Compound & Space group & Theory & Remark & Energy of mixing from V3Au and Zr3Au in the Pm-3n structure [meV/atom] \\
\hline
Zr$_{5}$VAu$_{2}$ & P-4m2 & WC & not the ground state; doubtful: it includes the strain energy of another functional's geometry & 45.12 \\